{"compound": "bare NiSi(010), in the setting Pnma, whose b is the shortest axis", "system": "I atom (bonded to Hf, and to Si of the surface) of intact adsorbed HfI4, coverage 0.89 per nm²", "method": "RPBE ΔSCF on r2SCAN+rVV10 geometries", "remark": "not checked against measurements; the thin slab distorts; the surface is metastable, as it has a lower form; partly dissociated, with a bond stretched by over 18%; at best metastable, as a reacted form is lower", "ΔBE(I 3d5/2) vs. I bonded to Hf in HfI4(g) (adsorbate-free surface work function Φ added) [eV]": -2.17}